Computed values

Si (silicon), platinum interstitial (Ptᵢ), minimum-energy configuration at every charge state
functional: HSE06
CTL (+1/0) referenced to the valence band edge, cell volume changed hydrostatically by -1.5%: 0.021 eV
CTL (+1/0) referenced to the valence band edge, cell volume changed hydrostatically by +1.5%: 0.041 eV
thermodynamic transition level (+1/0) relative to the valence band maximum, uniaxial stress along [110] giving +1% strain, energetically preferred orientation: 0.016 eV

the aqueous cleavage of the Si-Cl bond of SiH(SiH3)2-Cl (a cluster model of silicon after a halogen's etch) by water, 3 further explicit waters, in pure water, associative path
functional: LC-ωPBE-D3(BJ)/SMD//B3LYP-D4
remark: this method missed its lab check; the change with temperature is unreliable; rough, as its top isn't a saddle
log10 k (Eyring, per bond, k in s⁻¹, 80 °C, pure water): 7.6
log10 k (Eyring, per bond, k in s⁻¹, 160 °C, pure water): 7.3

O vacancy near the amorphous Al₂O₃/amorphous In₃GaZn₂O₈ interface, 6.6 Å into the amorphous In3GaZn2O8 from interface 2, total charge +1, reaction: H in the O vacancy → the vacancy + H on a nearby anion
functional: HISS + transition-state theory with a kT/h prefactor
remark: one path at one site in one model; not checked against measurements
log₁₀ of the forward reaction rate (s⁻¹) including zero-point energy at 125 °C: -1.4
log₁₀ of the forward reaction rate (s⁻¹) including zero-point energy at 400 °C: 4.7

single Al adatom on freestanding graphene with a four-atom hole (one C and its three neighbours) passivated by one H per rim atom (6 rim atoms), transition-state structure for through-plane migration across the sheet
functional: r2SCAN+rVV10
out-of-plane distance from the center plane of the sheet: 0.01 Å
Bader effective charge of Al, positive for electron loss: 1.59 e
atomic moment of aluminum by Hirshfeld analysis: 0.46 Bohr magnetons
net magnetic moment (spin): 1 Bohr magnetons
minimum Al–C distance: 1.97 Å
E_def of the sheet: 2.76 eV

Ti(CH₂)(CH₃)* → Ti(CH₃)* + CH₂* on the Si-terminated C49-TiSi₂(021) surface (a < c < b)
functional: optB88-vdW//rev-vdW-DF2
remark: the same calculation in rev-vdW-DF2 missed its lab check
Ea from the adsorbed reactant: 0.84 eV

vacancy–impurity pair (Al vacancy, O on the N site) at the 180° (213̄0) domain wall in wurtzite-phase AlN, IDB* inversion domain boundary, kinks every 2½ unit cells, wall step by motion of these kinks, defect charge -2, positions (0.333, 0.667, 0) and (-0.333, 0.333, 0) in units of the nonpolar parent's lattice vectors, 1 defect per 82 Å² of wall
functional: PBEsol on r2SCAN+rVV10 geometries
remark: not checked against measurements
domain-wall motion barrier without the defect, for the same wall area: 0.940 eV

CHCHC(CC)CHCHCC adsorbed on Ru(0001)
functional: r2SCAN+rVV10//rev-vdW-DF2
remark: the same calculation in rev-vdW-DF2 missed its lab check
energy of formation from CH₄(g) and H₂(g): 10.61 eV

isolated system of one neutral aluminum atom and one neutral titanium atom, lowest state identified, spin-unrestricted SCF
functional: scalar-relativistic PBE0
remark: unlike r2SCAN's
number of excess majority-spin electrons at a distance of 0.8 Å: 1

interstitial O atom at the asymmetrical (3 4̄ 0)/(2 1̄1 10) boundary of a Σ75 (52.2°) bicrystal of CsCl-type NiAl, site ranked 128 of 141 by stability with a machine-learned interatomic potential (1 = most stable), 0.81 solute atoms/nm²
functional: LAK + Landauer transport
remark: the same calculation in r2SCAN missed its lab check on pure metals' clean boundaries; may depend on the cell's size; may not be converged
added area-specific resistance vs. the undoped boundary: 0.13 fΩ m²
resistance–area product (RA): 0.908 fΩ m²
1 − T̄ for electrons incident from the (3 4̄ 0) grain (T̄ = mean transmission probability): 48.0 %
1 − T̄ for electrons incident from the (2 1̄1 10) grain (T̄ = mean transmission probability): 48.6 %
area-normalized Landauer conductance: 0.5322 ×10¹⁵ S/m²

cyclo[CH(SiH₃)CHCHCHCH]* + * → cyclo[CH(SiH₂)CHCHCHCH]* + H* on CoSi(100) (Co/Si-terminated)
functional: RPBE//rev-vdW-DF2
remark: the barrier may be too low, as DFT didn't follow the whole path; it probably has a faster way to split
Ea from the adsorbed reactant: 0.17 eV
apparent activation barrier, referenced to the gas-phase reactant: -0.56 eV

silylated SiO₂ (α-cristobalite, (101) face) with 2.4 –OSi(CH₃)₃ and 2.4 residual OH per nm², O atom (in OH; bonded to H, and to Si of the surface; donating an H bond to O) of reacted H2O2 (split into CH4O (with CH3 from the slab, with no bond to the surface) and OH (on Si)), adsorbed at a surface density of 0.61 × 10¹⁴ per cm²
functional: r2SCAN on r2SCAN+rVV10 geometries
remark: one of several forms of this termination; other products may be lower
net Bader charge of the oxygen atom in the ground state: -1.53 e
final-state partial charge on O from Bader analysis, including the charge of the core hole: -0.88 e
increase in the adsorbate's Bader electron population with the core hole (an overestimate of the charge transfer): 0.23

amorphous InGaZnO4 (cooled at 3 K/ps), O atom (bonded to 3 In and 1 Ga; 3.47 Å from the defect) at interstitial H (charge -1; as H on metal; nearest metals In at 1.8 Å, Ga at 1.9 Å, Ga at 2.5 Å, Ga at 2.8 Å and In at 3.8 Å)
functional: r2SCAN
remark: such values missed their lab check; a learned potential made the glass; usually not the lowest form at this charge; includes a lasting rearrangement of the glass
nuclear quadrupole coupling constant C_Q of ¹⁷O: -2.51 MHz
asymmetry parameter η of the electric field gradient tensor: 0.17